Simulation summary

## COOH on MeCp-covered Ir(211) (MeCp coverage 1.6 nm⁻²), simulation cell of 1.82 nm² in the surface plane
r2SCAN+rVV10//rev-vdW-DF2 results
remark: the same calculation in rev-vdW-DF2 missed its lab check on clean surfaces
energy of formation from H2O(g), CH4(g) and H2(g): 0.64 eV

## oxygen interstitial (O_i) in a-In-Ga-Zn-O with In:Ga:Zn = 1:2:1, at a site where it rests at charge 0 as a peroxide ion, with O bonded to In at 2.11 Å, In at 2.21 Å, and O bonded to Zn at 2.03 Å, Zn at 2.21 Å, In at 2.25 Å, Fermi level at the conduction band minimum, against ½O2
r2SCAN meta-GGA results
remark: a learned potential made the glass; not checked against measurements, and a related check on crystals missed; a single hole may be bound too weakly; one site in one model
formation energy at charge -1: 0.17 eV

## Y replacing Al near the interface of an amorphous Al2O3 layer on amorphous InGaZnO4, 0.5 Å into the amorphous InGaZnO4 from interface 2, at a site bonded to 4 O, Fermi level at the VBM of amorphous InGaZnO4, against hcp Y and fcc Al
HSE06 hybrid DFT results
remark: one site in one model; includes a wider rearrangement of the stack; not converged with the cell's size; a hybrid's energy for a metal is a doubtful reference; not checked against measurements
formation energy of the defect with charge q = 0: 0.27 eV

## SiH3/C54-TiSi2(111) (Si termination, I precoverage 5.9 nm⁻²), simulation cell of 1.36 nm² in the surface plane
r2SCAN+rVV10//rev-vdW-DF2 results
remark: the same calculation in rev-vdW-DF2 missed its lab check on clean surfaces; the surface itself rearranges; the layer has a lower arrangement that the search missed
formation energy with SiH4(g) and H2(g) as reference states: -0.34 eV
ΔΔE_ads vs. clean surface (positive = weaker binding): 0.09 eV

## hydrogen interstitial (H_i) in the vicinity of the SiO2–4H-SiC(1-100) interface, 1.8 Å into the amorphous SiO2 from interface 2, bonded to 1 O at charge +1, bonded to 1 C at charge -1, Fermi level at the VBM of 4H-SiC, against H2 molecules
HSE06 hybrid DFT results
remark: one site in one model; the H stays a proton, with its electrons on the stack's own atoms; not checked against measurements
formation energy of the defect with charge q = 0: -0.02 eV

## oxygen interstitial near the heterointerface of an amorphous Al2O3 film on amorphous In3GaZn2O8, 6.2 Å into the amorphous In3GaZn2O8 from interface 2, bonded to 1 In + 2 O at charge +2, bonded to 2 In + 1 Zn at charge -2, Fermi level at the VBM of amorphous In3GaZn2O8, against O2 molecules
HISS results
remark: one site in one model; the defect moves or rebonds away from this site; its depth differs with its charge; not checked against measurements
formation energy of the defect with charge q = -1: 3.00 eV

## O interstitial defect in the vicinity of the orthorhombic Hf0.5Zr0.5O2(100)/a-SiO2 interface, 1.6 Å into the orthorhombic Hf0.5Zr0.5O2 from interface 2, bonded to 2 Hf + 1 O + 1 Zr at charge +2, bonded to 1 Hf + 2 Zr at charge -2, Fermi level at the VBM of orthorhombic Hf0.5Zr0.5O2, against O2 molecules
HISS results
remark: one site in one model; its depth differs with its charge; not checked against measurements
formation energy of the defect with charge q = +2: -1.73 eV

## CH3C(CH2)(CH3)N adsorbed on Mo(110) with an B precoverage of 23.2 nm⁻², simulation cell of 1.12 nm² in the surface plane
r2SCAN+rVV10//rev-vdW-DF2 results
remark: the same calculation in rev-vdW-DF2 missed its lab check on clean surfaces
energy of formation from CH4(g), NH3(g) and H2(g): 2.02 eV
ΔΔE_ads vs. clean surface (positive = weaker binding): 0.64 eV

## near-interface interstitial O atom in the Al2O3-on-Al0.25Ga0.75N(0001) stack, 5.9 Å into the Al0.25Ga0.75N from interface 1, the Ga face, (0001), of Al0.25Ga0.75N against Al2O3, bonded to 1 Al + 3 Ga at charge +2, bonded to 1 Al + 2 Ga at charge -2, Fermi level at the VBM of Al0.25Ga0.75N, against O2 molecules
r2SCAN meta-GGA results
remark: one site in one model; not checked against measurements
formation energy of the defect with charge q = 0: 1.28 eV
formation energy of the defect with charge q = -1: 4.02 eV

## CN(ads) on (Al,Co)-terminated CoAl(110) with Al(CH3)(ads) already present at 6.6 nm⁻², simulation cell of 0.91 nm² in the surface plane
r2SCAN+rVV10//rev-vdW-DF2 results
remark: the same calculation in rev-vdW-DF2 missed its lab check on clean surfaces; the program warned about an electronic state; the slab's lower magnetic state isn't used
energy of formation from CH4(g), NH3(g) and H2(g): 2.38 eV
ΔΔE_ads vs. clean surface (positive = weaker binding): 0.65 eV

## interstitial H near the interface of pseudomorphic Al0.5Ga0.5N on GaN(0001), 2.6 Å into the Al0.5Ga0.5N from interface 2, the N face, (000-1), of GaN against Al0.5Ga0.5N, bonded to 1 Ga + 1 N at charge +1, bonded to 1 Al + 2 Ga at charge -1, Fermi level at the VBM of GaN, against H2 molecules
HSE06 hybrid DFT results
remark: one site in one model; not checked against measurements
formation energy of the defect with charge q = +1: -0.59 eV
formation energy of the defect with charge q = 0: 2.99 eV
formation energy of the defect with charge q = -1: 4.77 eV

## low-density a-InGaZnO4 (5.53 g/cm³) with interstitial F, at a site where it sits at charge -1 as a fluoride ion, F bonded to Ga at 2.03 Å, Zn at 2.27 Å and In at 2.58 Å, EF at the CBM, referenced to ½F2
r2SCAN meta-GGA results
remark: a learned potential made the glass; not checked against measurements; one site in one model; includes a lasting rearrangement of the glass
formation energy at charge -1: -3.15 eV